First-principles data

1. tetragonal InPd4Sr2Sb3 (P-4m2): r²SCAN reflectivity (450 nm) 22 %, reflectivity (550 nm) 58 %, reflectivity (633 nm) 59 %, reflectivity (650 nm) 59 %
2. tetragonal RhSrPF (P4/nmm): r²SCAN main component V_zz of the EFG tensor at P -2.55 ×10²¹ V/m², η_Q(P) 0.00, main component V_zz of the EFG tensor at F 1.33 ×10²¹ V/m², η_Q(F) 0.00
3. tetragonal Cr4W5V (P4/mmm): r²SCAN ε_2^inter(3 eV) 26, ε_2^inter(5 eV) 24
4. orthorhombic ZnY2Te4 (Pnma): r2SCAN+rVV10 shifted to the HSE06 gap long-wavelength index of refraction 2.79, electronic part of the relative permittivity (ε_el) 7.79, 589 nm refractive index 3.26, static electronic birefringence 0.007, double refraction for 589 nm light 0.050, photon energy hν at the 1 per micron onset of direct absorption 2.28 eV